Relaxed structures from a DFT study of B on Al's site at the Al core of the 30° Shockley partial in AlAs (F-43m)

They can include metastable forms and reference structures, such as a clean host or a free molecule. Learned potentials proposed many of the starting structures, and made any amorphous part.

The defect in the dipole's cell (Al287As288B, charge +1, net moment 1 μB), relaxed in r2SCAN:
576
Lattice="21.4726 -19.6914 0.9582 20.3661 19.6914 -0.876 0 0 16.0645" pbc="T T T"
As 12.512 9.423 -0.379
Al 14.846 10.244 -0.263
Al 28.772 10.228 -0.312
As 17.216 6.146 -0.205
As 24.185 6.133 -0.174
Al 26.495 6.949 -0.231
Al 19.541 6.955 -0.172
As 19.512 9.413 -0.187
As 26.465 9.403 -0.233
Al 21.833 10.225 -0.182
As 14.866 12.716 -0.246
Al 17.204 13.517 -0.161
Al 24.148 13.498 -0.177
As 21.946 2.856 -0.091
Al 17.286 3.69 -0.138
Al 24.254 3.678 -0.119
As 21.833 12.684 -0.147
As 17.263 15.98 -0.076
As 24.168 15.957 -0.1
Al 15.24 0.417 0.039
Al 22.076 0.401 0.033
Al 19.6 16.809 -0.048
As 12.995 -0.461 0.127
Al 26.933 -2.852 0.216
Al 13.017 -2.925 0.281
As 31.697 -3.581 0.359
Al 10.746 -6.311 0.465
Al 31.672 -6.077 0.467
As 10.78 -3.9 0.471
As 8.404 -7.022 0.594
Al 6.102 -2.905 0.712
Al 34.049 -2.844 0.817
As 6.143 -0.431 0.852
Al 3.903 0.442 0.958
As 41.24 -0.416 1.052
Al 38.934 0.418 1.103
As 34.259 -0.395 1.219
As 4.233 2.885 1.207
Al 6.594 3.686 1.273
As 6.653 6.147 1.373
Al 34.571 3.77 1.474
As 34.591 6.21 1.511
Al 8.999 6.935 1.553
Al 29.972 6.966 1.629
Al 11.344 10.266 1.606
As 11.44 2.819 1.664
As 32.257 3.028 1.654
As 13.706 6.142 1.708
As 29.95 9.418 1.663
As 9.595 -0.616 1.758
Al 13.763 3.682 1.784
Al 27.722 3.685 1.816
As 20.707 6.135 1.844
As 27.669 6.139 1.765
Al 23.024 6.949 1.834
Al 16.036 6.963 1.787
As 16.016 9.427 1.761
As 22.992 9.406 1.823
Al 18.347 10.235 1.817
Al 25.307 10.218 1.783
As 25.299 12.673 1.815
As 18.459 2.864 1.893
As 25.426 2.857 1.889
Al 20.777 3.679 1.905
As 18.358 12.697 1.851
Al 20.683 13.513 1.87
Al 23.053 16.804 1.934
As 23.288 -0.418 2.032
As 30.128 -0.42 1.981
Al 25.601 0.405 1.986
As 20.731 15.974 1.955
As 16.31 -0.415 2.102
Al 11.786 0.403 2.054
Al 18.615 0.411 2.056
Al 32.271 0.665 2.131
As 18.751 -16.815 2.202
Al 21.072 -15.985 2.166
As 21.142 -13.525 2.245
Al 21.147 -6.145 2.249
As 21.091 -3.687 2.179
Al 16.441 -2.872 2.21
Al 23.41 -2.873 2.18
Al 16.536 -12.682 2.307
Al 23.467 -12.706 2.254
As 16.536 -10.23 2.332
As 23.494 -10.244 2.282
Al 18.851 -9.417 2.285
Al 25.822 -9.429 2.325
As 18.829 -6.96 2.267
As 25.819 -6.966 2.296
Al 14.183 -6.169 2.349
As 14.143 -3.709 2.308
As 28.113 -3.682 2.27
Al 30.443 -2.852 2.317
Al 28.147 -6.146 2.365
Al 9.565 -3.019 2.397
As 30.494 -10.276 2.466
Al 11.898 -9.46 2.46
As 11.883 -7.012 2.494
As 32.837 -6.943 2.508
Al 7.243 -6.214 2.614
Al 35.182 -6.163 2.724
As 7.255 -3.761 2.67
Al 7.495 0.412 2.738
As 35.238 -3.699 2.812
Al 37.592 -2.89 2.906
As 2.818 -0.421 2.971
Al 0.522 0.421 3.027
As 37.812 -0.433 3.114
Al 35.54 0.409 3.206
As 7.816 2.823 3.266
As 35.677 2.875 3.446
Al 33.44 7.001 3.54
Al 10.187 3.591 3.606
As 10.18 6.076 3.59
As 12.51 9.42 3.639
Al 31.11 3.834 3.675
As 31.109 6.255 3.66
Al 12.509 6.942 3.693
Al 28.79 10.221 3.692
As 14.944 2.858 3.831
As 28.869 2.872 3.83
As 17.209 6.14 3.811
As 24.197 6.133 3.837
Al 19.536 6.952 3.844
Al 26.507 6.956 3.78
As 19.512 9.413 3.827
As 26.476 9.41 3.778
Al 14.844 10.239 3.763
Al 21.835 10.229 3.833
As 14.863 12.707 3.791
Al 24.162 13.509 3.837
As 21.954 2.858 3.919
Al 17.275 3.68 3.881
Al 24.261 3.676 3.894
As 21.843 12.691 3.867
Al 17.198 13.513 3.865
As 24.213 15.975 3.912
As 26.689 -0.429 4.05
Al 22.116 0.404 4.033
Al 28.964 0.41 3.986
As 17.249 15.975 3.962
Al 19.583 16.804 3.979
As 19.813 -0.416 4.053
Al 15.087 0.409 4.077
As 22.212 -16.811 4.171
Al 17.618 -15.982 4.231
Al 24.547 -15.985 4.18
As 17.614 -3.694 4.213
As 24.581 -3.697 4.213
Al 19.922 -2.872 4.179
Al 26.903 -2.878 4.247
As 12.749 -0.43 4.19
As 17.673 -13.522 4.301
As 24.624 -13.525 4.266
Al 19.989 -12.701 4.263
Al 26.958 -12.711 4.33
As 20.004 -10.241 4.291
As 26.994 -10.245 4.346
Al 22.325 -9.425 4.287
As 15.358 -6.974 4.342
As 22.31 -6.966 4.267
Al 17.667 -6.15 4.278
Al 24.635 -6.155 4.29
Al 12.959 -2.885 4.301
As 13.073 -10.252 4.441
Al 15.38 -9.426 4.352
As 29.342 -6.953 4.398
As 31.7 -3.608 4.39
Al 29.329 -9.431 4.451
Al 10.692 -6.155 4.487
Al 31.672 -6.1 4.49
As 10.647 -3.664 4.5
As 8.401 -7.013 4.604
Al 6.172 -2.903 4.722
Al 34.067 -2.873 4.821
As 6.423 -0.435 4.817
Al 4.079 0.411 4.942
As 41.19 -0.422 5.099
Al 32.233 0.67 5.102
As 34.374 -0.434 5.212
Al 38.896 0.419 5.176
As 4.261 2.868 5.213
Al 6.611 3.673 5.271
As 6.661 6.138 5.377
Al 34.58 3.763 5.479
As 34.593 6.205 5.532
Al 9.002 6.933 5.563
Al 11.345 10.264 5.625
As 11.396 2.788 5.705
As 32.27 3.021 5.653
As 13.694 6.122 5.728
Al 29.956 7 5.699
As 29.944 9.443 5.699
Al 13.74 3.655 5.81
Al 27.703 3.696 5.832
As 27.66 6.15 5.788
Al 16.028 6.95 5.805
Al 23.027 6.946 5.845
As 16.015 9.414 5.78
As 22.993 9.403 5.835
Al 18.346 10.227 5.833
Al 25.308 10.213 5.796
As 25.295 12.667 5.832
As 18.465 2.863 5.904
As 25.412 2.857 5.913
Al 20.782 3.677 5.917
As 20.71 6.134 5.856
As 18.363 12.689 5.866
Al 20.687 13.509 5.883
Al 23.061 16.807 5.936
As 30.224 -0.388 5.986
Al 18.633 0.41 6.037
As 20.74 15.971 5.964
As 16.333 -0.42 6.054
As 23.248 -0.424 6.074
Al 25.544 0.403 6.053
As 18.739 -16.813 6.231
Al 21.062 -15.984 6.19
As 21.081 -3.692 6.203
Al 16.444 -2.876 6.209
Al 23.397 -2.879 6.204
As 21.138 -13.524 6.265
Al 16.537 -12.684 6.325
Al 23.462 -12.701 6.273
As 23.491 -10.241 6.299
Al 18.849 -9.419 6.305
Al 25.82 -9.428 6.344
As 18.824 -6.962 6.29
As 25.819 -6.964 6.313
Al 21.141 -6.149 6.27
As 14.145 -3.714 6.285
As 28.118 -3.676 6.288
Al 30.448 -2.833 6.334
Al 11.657 0.389 6.272
As 16.534 -10.231 6.354
Al 11.897 -9.457 6.449
As 11.886 -7.011 6.443
Al 14.189 -6.171 6.35
Al 28.148 -6.144 6.383
As 30.496 -10.28 6.481
As 32.834 -6.946 6.534
Al 7.24 -6.229 6.637
Al 9.537 -3.016 6.633
As 7.233 -3.78 6.72
Al 35.172 -6.146 6.753
As 35.208 -3.675 6.863
Al 37.564 -2.874 6.936
As 2.854 -0.416 6.921
Al 0.554 0.419 7.006
Al 7.362 0.436 6.959
As 37.695 -0.409 7.17
As 9.538 -0.609 7.254
Al 35.386 0.455 7.342
As 7.778 2.857 7.303
As 35.644 2.903 7.486
Al 10.164 3.608 7.636
As 10.172 6.088 7.609
Al 33.43 7.004 7.561
Al 31.12 3.725 7.724
As 31.125 6.18 7.681
Al 12.507 6.943 7.71
As 12.512 9.419 7.655
Al 28.773 10.226 7.721
As 14.968 2.86 7.844
As 28.847 2.887 7.845
As 17.217 6.145 7.826
Al 26.494 6.952 7.804
As 19.514 9.411 7.843
As 26.466 9.405 7.797
Al 14.846 10.24 7.777
Al 21.835 10.223 7.849
As 14.868 12.71 7.805
As 21.944 2.855 7.94
Al 17.288 3.689 7.894
Al 24.251 3.676 7.917
As 24.186 6.132 7.857
Al 19.543 6.953 7.858
As 21.835 12.682 7.884
Al 17.205 13.514 7.875
Al 24.149 13.496 7.854
As 24.169 15.955 7.93
Al 29.044 0.451 7.984
As 17.264 15.976 7.964
Al 19.6 16.807 7.989
As 19.767 -0.415 8.081
As 26.751 -0.416 8.055
Al 15.243 0.417 8.071
Al 22.077 0.4 8.066
As 22.226 -16.813 8.179
Al 24.559 -15.987 8.184
As 17.594 -3.689 8.232
As 24.584 -3.693 8.229
Al 19.906 -2.871 8.199
As 12.996 -0.461 8.158
Al 17.6 -15.985 8.259
As 17.669 -13.524 8.321
As 24.628 -13.527 8.274
Al 19.986 -12.703 8.282
Al 26.964 -12.721 8.34
As 20.005 -10.243 8.308
Al 22.326 -9.426 8.305
As 22.313 -6.966 8.283
Al 24.636 -6.152 8.307
Al 17.655 -6.147 8.297
Al 13.018 -2.925 8.313
Al 26.905 -2.87 8.263
As 26.995 -10.253 8.361
Al 15.367 -9.423 8.371
As 15.341 -6.967 8.362
As 29.339 -6.956 8.415
As 31.684 -3.598 8.413
As 13.051 -10.234 8.459
Al 29.329 -9.434 8.467
Al 10.747 -6.311 8.497
Al 31.664 -6.087 8.508
As 10.781 -3.9 8.503
As 8.405 -7.023 8.625
Al 6.103 -2.908 8.741
Al 34.031 -2.793 8.876
As 6.145 -0.433 8.882
Al 3.905 0.441 8.989
As 41.237 -0.419 9.096
Al 38.929 0.411 9.163
As 4.234 2.885 9.239
As 34.113 -0.345 9.31
Al 6.595 3.685 9.305
As 6.653 6.147 9.406
Al 34.535 3.755 9.531
As 34.585 6.2 9.549
Al 8.999 6.935 9.586
Al 11.346 10.264 9.639
As 11.44 2.819 9.697
As 32.246 2.965 9.725
As 13.707 6.141 9.74
Al 29.959 6.991 9.698
As 29.944 9.438 9.711
As 9.595 -0.616 9.787
Al 13.764 3.681 9.816
As 27.661 6.15 9.804
Al 16.038 6.959 9.82
As 16.02 9.422 9.796
Al 18.35 10.232 9.849
Al 25.307 10.218 9.815
As 25.3 12.674 9.846
As 18.459 2.863 9.925
As 25.414 2.858 9.929
Al 20.777 3.677 9.938
Al 27.707 3.695 9.868
As 20.708 6.134 9.875
Al 23.024 6.948 9.867
As 22.993 9.405 9.854
As 18.363 12.693 9.883
Al 20.687 13.51 9.902
As 30.115 -0.416 10.017
As 20.736 15.971 9.987
Al 23.057 16.803 9.965
As 16.311 -0.414 10.135
As 23.269 -0.421 10.079
Al 11.786 0.403 10.085
Al 18.616 0.41 10.09
Al 25.574 0.404 10.053
As 18.755 -16.82 10.238
Al 21.073 -15.988 10.2
As 21.085 -3.69 10.215
Al 16.442 -2.872 10.243
Al 23.402 -2.875 10.22
As 21.141 -13.528 10.279
Al 16.529 -12.688 10.342
Al 23.465 -12.708 10.287
As 23.49 -10.247 10.315
Al 18.848 -9.42 10.319
As 18.826 -6.963 10.301
As 25.811 -6.972 10.33
Al 21.143 -6.147 10.284
As 14.143 -3.707 10.341
As 28.094 -3.693 10.306
Al 30.409 -2.832 10.349
As 16.533 -10.234 10.365
Al 25.818 -9.433 10.358
Al 14.184 -6.167 10.384
Al 28.138 -6.152 10.398
Al 9.565 -3.018 10.429
As 30.495 -10.277 10.501
Al 11.896 -9.454 10.498
As 11.883 -7.007 10.529
As 32.84 -6.946 10.542
Al 7.243 -6.213 10.646
As 7.255 -3.761 10.701
Al 32.181 0.679 10.664
Al 35.175 -6.139 10.763
Al 7.496 0.412 10.768
As 35.223 -3.668 10.861
Al 37.584 -2.888 10.942
As 2.826 -0.423 11.003
Al 0.532 0.42 11.06
As 37.776 -0.433 11.165
Al 35.482 0.386 11.262
As 7.817 2.823 11.298
As 35.69 2.859 11.47
Al 10.188 3.591 11.638
As 10.181 6.076 11.623
Al 33.433 6.998 11.575
Al 31.132 3.82 11.722
As 31.11 6.247 11.711
Al 12.511 6.942 11.726
As 12.512 9.42 11.671
Al 28.784 10.233 11.735
As 17.21 6.137 11.843
Al 26.501 6.961 11.819
As 26.472 9.415 11.814
Al 14.845 10.241 11.792
As 14.866 12.71 11.816
As 14.944 2.858 11.864
As 28.873 2.876 11.857
Al 17.276 3.678 11.915
Al 24.256 3.679 11.933
As 24.193 6.136 11.873
Al 19.537 6.951 11.876
As 19.514 9.411 11.86
Al 21.836 10.228 11.866
As 21.845 12.689 11.899
Al 17.203 13.512 11.894
Al 24.163 13.509 11.87
As 24.215 15.974 11.944
Al 28.996 0.407 12.024
As 21.951 2.858 11.956
As 17.256 15.972 11.988
Al 19.587 16.803 12.007
As 19.808 -0.417 12.092
As 26.705 -0.417 12.101
Al 15.086 0.409 12.109
Al 22.109 0.404 12.078
As 22.217 -16.811 12.203
Al 24.55 -15.983 12.212
As 17.613 -3.695 12.247
As 24.584 -3.693 12.249
Al 19.92 -2.873 12.215
As 12.748 -0.429 12.223
Al 17.617 -15.985 12.261
As 17.672 -13.525 12.333
As 24.626 -13.523 12.298
Al 19.987 -12.701 12.296
As 20.004 -10.241 12.324
Al 22.326 -9.423 12.32
As 22.312 -6.964 12.301
Al 17.666 -6.152 12.312
Al 24.637 -6.15 12.325
Al 12.959 -2.884 12.334
Al 26.905 -2.864 12.283
Al 26.96 -12.708 12.363
As 26.996 -10.242 12.379
Al 15.378 -9.429 12.385
As 15.358 -6.976 12.376
As 29.345 -6.947 12.428
As 31.699 -3.605 12.396
As 13.072 -10.255 12.476
Al 29.33 -9.425 12.484
Al 10.691 -6.152 12.522
Al 31.674 -6.09 12.516
As 10.646 -3.66 12.534
As 8.398 -7.004 12.642
Al 6.173 -2.902 12.754
Al 34.025 -2.769 12.842
As 6.427 -0.435 12.848
B 32.269 0.702 12.909
Al 4.084 0.412 12.974
As 41.197 -0.423 13.126
Al 38.906 0.421 13.194
As 4.264 2.869 13.246
As 34.118 -0.287 13.252
Al 6.613 3.675 13.304
As 6.663 6.141 13.409
Al 34.542 3.702 13.482
As 32.293 2.741 13.583
As 34.573 6.159 13.555
Al 9.004 6.936 13.595
As 11.396 2.789 13.738
Al 29.955 7.002 13.731
As 29.942 9.446 13.735
Al 11.348 10.27 13.655
Al 13.74 3.656 13.842
As 13.694 6.122 13.76
As 27.66 6.15 13.821
Al 16.029 6.949 13.837
As 16.016 9.414 13.809
Al 25.305 10.215 13.832
As 30.514 -0.247 13.884
As 18.464 2.864 13.938
As 25.417 2.859 13.947
Al 27.712 3.693 13.852
As 20.708 6.135 13.89
Al 23.024 6.948 13.88
As 22.991 9.405 13.87
Al 18.347 10.227 13.865
As 18.365 12.688 13.897
As 25.293 12.669 13.868
Al 20.689 13.509 13.915
Al 20.78 3.679 13.952
As 20.742 15.971 13.994
Al 23.062 16.808 13.968
As 16.33 -0.421 14.088
As 23.256 -0.421 14.113
Al 18.628 0.41 14.072
Al 25.557 0.405 14.091
Al 21.068 -15.98 14.22
As 21.084 -3.692 14.238
Al 16.442 -2.877 14.242
Al 23.401 -2.876 14.239
As 18.748 -16.811 14.259
As 21.143 -13.519 14.296
Al 23.467 -12.692 14.305
As 23.501 -10.23 14.331
Al 18.843 -9.426 14.337
As 18.823 -6.967 14.323
As 25.842 -6.939 14.344
Al 21.141 -6.15 14.303
As 14.144 -3.715 14.318
As 28.173 -3.618 14.31
Al 30.509 -2.718 14.319
Al 11.656 0.389 14.305
Al 16.518 -12.707 14.353
As 16.527 -10.248 14.385
Al 25.831 -9.409 14.376
Al 14.188 -6.172 14.383
Al 28.175 -6.1 14.41
As 30.499 -10.275 14.513
Al 11.896 -9.457 14.482
As 11.885 -7.012 14.476
As 32.839 -6.938 14.558
Al 7.237 -6.224 14.673
Al 9.537 -3.015 14.667
Al 35.173 -6.125 14.763
As 7.231 -3.776 14.755
As 35.21 -3.645 14.848
Al 37.57 -2.868 14.954
As 2.859 -0.416 14.951
Al 0.561 0.422 15.031
Al 7.362 0.437 14.992
As 37.692 -0.404 15.17
As 9.537 -0.608 15.289
Al 35.385 0.471 15.262
As 7.778 2.858 15.336
As 35.655 2.91 15.497
Al 31.169 3.648 15.622
As 10.173 6.089 15.641
Al 33.431 6.992 15.576
Al 10.164 3.61 15.668
As 31.144 6.123 15.674
Al 12.507 6.945 15.741
Al 29.166 0.454 15.894
As 14.967 2.86 15.877
As 28.875 2.883 15.859
As 19.767 -0.415 16.114
As 26.834 -0.399 16.061
As 22.228 -16.811 16.21
Al 24.561 -15.984 16.216
Al 19.906 -2.87 16.23
Al 17.607 -15.979 16.281
As 17.67 -13.52 16.349
As 24.631 -13.523 16.305
Al 19.988 -12.698 16.311
As 20.009 -10.239 16.339
Al 22.331 -9.419 16.336
As 22.322 -6.959 16.314
Al 17.654 -6.149 16.328
Al 24.648 -6.141 16.336
As 17.594 -3.69 16.264
As 24.607 -3.68 16.258
Al 26.967 -12.716 16.371
As 26.999 -10.246 16.392
Al 15.366 -9.429 16.399
As 15.341 -6.971 16.393
As 29.347 -6.943 16.443
As 13.051 -10.244 16.487
Al 29.332 -9.425 16.496
